Computed values

Q: What does PBEsol give for Ruddlesden-Popper Sr$_2$HfO$_4$ in I4/mmm, #139?
A: The bulk modulus B is 134 GPa.

Q: What does PBEsol give for Cs2ReF6 in P-3m1?
A: The bulk modulus B is 24 GPa.

Task: estimate the r2SCAN result for Li2MgSn in F-43m.
Answer: bulk modulus B 39 GPa

Q: What does PET-MAD-S 1.6 (machine-learned potential) give for KZnP in P$\bar{6}$m2, #187?
A: The bulk modulus B is 44 GPa.

Task: estimate the PET-OMat-S (machine-learned potential) result for Hf$_2$ZrNi$_4$Ge$_2$Si$_2$ in Immm, #71.
Answer: bulk modulus B 159 GPa

Q: What does HSE06 give for Li3NbO4 in I-43m?
A: The bulk modulus B is 104 GPa.

Q: What does SevenNet-l3i5 (machine-learned potential) give for MnFeCo$_3$Ni$_3$ in Cmmm, #65?
A: The bulk modulus B is 187 GPa.

Q: What does PBEsol give for Pt$_7$Al in Fm$\bar{3}$m, #225?
A: The bulk modulus B is 270 GPa.